YAlC (space group Cmcm), neutral V_Al center, aluminum chemical potential at its upper limit / r²SCAN / E_form 1.85 eV
GaSiSe (space group R-3m), neutral V_Se center, selenium chemical potential at its upper limit / r2SCAN+rVV10 / E_form 3.37 eV
CdSn₃Nb₂O₉ (space group Cm), neutral V_O center, oxygen chemical potential at its upper limit / r²SCAN / E_form 3.17 eV
Pd₂SnAs (space group P2₁/c), neutral V_Sn center, tin chemical potential at its upper limit / r²SCAN / E_form 1.28 eV
Ba₂VO(PO₄)₂ (space group C2/c), neutral v_V center, vanadium chemical potential at its upper limit / r2SCAN+U / E_form 10.18 eV
GdHfN2 (space group R-3m), neutral N vacancy, N-rich / r²SCAN / E_form 4.35 eV
Ba5Nb4O15 (space group P-3m1), neutral O vacancy, O-rich / r²SCAN / E_form 5.71 eV
Pb5Zr2Ti3O15 (space group Pmm2), neutral O vacancy, O-rich / r2SCAN+U / E_form 5.09 eV
Zn₂TeS (space group Cm), neutral V_S center, sulfur chemical potential at its upper limit / r2SCAN+rVV10 / E_form 3.82 eV
Mg3HgTe4 (space group P-43m), neutral Te vacancy, Te-rich / r2SCAN+rVV10 / E_form 2.62 eV
double perovskite Ba₂ScSbO₆, neutral V_Sb center, antimony chemical potential at its upper limit / r2SCAN+rVV10 / E_form 12.12 eV
Ge₄Se₃S (space group P-1), neutral V_Ge center, germanium chemical potential at its upper limit / r2SCAN+rVV10 / E_form 1.21 eV
V6O13 (space group C2/m), neutral V vacancy, V-rich / r2SCAN+U / E_form 6.15 eV
TiWO4 (space group P2/m), neutral Ti vacancy, Ti-rich / r2SCAN+U / E_form 5.69 eV
MgCdO₂ (space group R-3m), neutral V_Cd center, cadmium chemical potential at its upper limit / r²SCAN / E_form 4.60 eV
In₂TeSe₂ (space group I4₁md), neutral V_Se center, selenium chemical potential at its upper limit / r²SCAN / E_form 2.00 eV